compound & space group & functional & shear modulus [GPa] & Young's modulus [GPa] \\
\hline
CuOTl & P2₁2₁2₁ & r2SCAN+U & 8 & 20 \\
Li₂N₂Nb & P3̄m1 & r2SCAN+D4 & 129 & 302 \\